Computed values

Crystal	Case	Functional	Remark	Infrared intensity per cell for polarization perpendicular to the surface [km/mol]
H-saturated Si(100)-2×1 (two H per dimer, one on each Si)	band of the bend of CH bonded to two C and Hf (the 6th highest in wavenumber of 6 such; 3 modes per cell) at the reacting site after the step Si-H* + HfCp(NMe2)3 → Si-Hf(C5H5)(NMe2)2* + HNMe2, 1.2 nm² supercell	rev-vdW-DF2	not checked against measurements; the product may have lower forms	18